* interstitial F at the Σ5 (310)[001] symmetric tilt grain boundary in rock-salt TiN, one solute atom per 0.57 nm²: RPBE (remark: not checked against measurements) segregation energy from an interstitial site in bulk TiN (negative if bound) (most stable site) -5.04 eV